{"compound": "BiO4Y", "space_group": "C2/c", "method": "r²SCAN", "hole mass (at 3° from the normal to the ab plane) [m_e]": 2.8, "hole mass (at 3° from a) [m_e]": 4.0, "hole mass (along b) [m_e]": 4.7}